Simulation summary

Crystal; Space group; Case; Functional; Remark; Result
monoclinic hafnium oxide; P2_1/c, #14; Sn dopant on a Hf site paired with a Ba dopant on a Hf site, charge -1, spin 1/2, about C1 symmetry, nucleus: Hf with 7 O at 2.02 to 2.32 Å, 2.11 Å from the atom with the most spin; DFT-HSE06; -; "local spin population from Voronoi analysis -0.001 electrons; integrated d spin density inside the atomic PAW sphere -0.001 electrons"
tetragonal HfSiO4 (hafnium silicate); I4_1/amd, #141; vacancy on the Si sublattice paired with a Ti dopant on a Hf site, charge -1, spin 1/2, about C2v symmetry, nucleus: Si with 4 O at 1.62 to 1.64 Å, 4.28 Å from the atom with the most spin, mean of 2 alike; DFT-HSE06; -; local spin population from Voronoi analysis 0.000 electrons
zinc-blende GaAs; F-43m; N on As's site next to S on As's site, charge 0, spin 1/2, about Cs symmetry, nucleus: Ga with 1 S at 2.42 Å and 3 As at 2.44 to 2.45 Å, 4.46 Å from the atom with the most spin; DD-PBE0 on HSE06 geometries; "this charge is never the stable one; probably depends on the cell's size"; local spin population from Voronoi analysis 0.027 electrons
Si (silicon); -; F at an interstitial site paired with S at a substitutional site, charge 0, spin 1/2, about Cs symmetry, nucleus: Si with 4 Si at 2.36 to 2.37 Å, 5.88 Å from the atom with the most spin, mean of 2 alike; PBEsol on HSE06 geometries; "probably depends on the cell's size; sensitive to the k-mesh"; local spin population from Voronoi analysis 0.006 electrons
cubic yttrium oxide; -; H at an interstitial site paired with an Al dopant on an Y site, charge +2, spin 1/2, on the Y site with 6 O at a mean 2.28 Å, about C1 symmetry, nucleus: Al with 4 O at 1.80 to 1.82 Å, part of the defect, 3.09 Å from the atom with the most spin; DD-PBE0 on HSE06 geometries; -; local spin population from Voronoi analysis -0.005 electrons
rutile tin dioxide; P4_2/mnm, #136; Ag dopant on a Sn site, charge 0, spin 1/2, about C2h symmetry, nucleus: Ag with 6 O at 2.02 to 2.17 Å, part of the defect and with the most spin; r2SCAN on HSE06 geometries; -; local spin population from Voronoi analysis 0.344 electrons
HfZrO4 (HZO); Pc, #7; W dopant on a Hf site paired with a Ga dopant on a Hf site, polar orthorhombic phase, Hf and Zr in alternate (001) planes, charge 0, spin 1/2, about C1 symmetry, nucleus: Hf with 7 O at 2.02 to 2.27 Å, 3.77 Å from the atom with the most spin; DFT-HSE06; -; "local spin population from Voronoi analysis 0.003 electrons; integrated d spin density inside the atomic PAW sphere 0.002 electrons"
h-boron nitride; P6_3/mmc, #194; Si dopant on a B site paired with a Be dopant on a B site, at the measured lattice, charge +1, spin 1/2, about C1 symmetry, nucleus: Si with 4 N at 1.63 to 1.99 Å, part of the defect, 4.06 Å from the atom with the most spin; DFT-HSE06; -; "local spin population from Voronoi analysis 0.000 electrons; integrated d spin density inside the atomic PAW sphere 0.001 electrons"
GaP (gallium phosphide); -; vacancy on the Ga sublattice paired with an O dopant on a P site, charge 0, spin 1, about C3v symmetry, nucleus: P with 4 Ga at 2.36 to 2.37 Å, 3.91 Å from the atom with the most spin, mean of 3 alike; DD-PBE0 on HSE06 geometries; -; local spin population from Voronoi analysis 0.034 electrons
C; Fd-3m; Mn on C's site, charge +1, spin 1, about C3v symmetry, nucleus: C with 3 C at 1.51 Å and 1 Mn at 1.77 Å, 1.77 Å from the atom with the most spin, mean of 4 alike; r2SCAN on HSE06 geometries; -; local spin population from Voronoi analysis -0.045 electrons
3C-silicon carbide; F-43m, #216; vacancy on the C sublattice paired with a P dopant on a Si site, 3C polytype, charge +2, spin 1/2, about C3v symmetry, nucleus: Si with 4 C at 1.87 to 1.91 Å, 3.03 Å from the atom with the most spin, mean of 3 alike; r2SCAN on HSE06 geometries; -; local spin population from Voronoi analysis 0.017 electrons
sapphire (alumina); -; Zr dopant on an Al site paired with a Si dopant on an Al site, charge +1, spin 1/2, about C1 symmetry, nucleus: Si with 6 O at 1.69 to 1.91 Å, part of the defect, 3.31 Å from the atom with the most spin; PBEsol on HSE06 geometries; this charge is never the stable one; local spin population from Voronoi analysis 0.015 electrons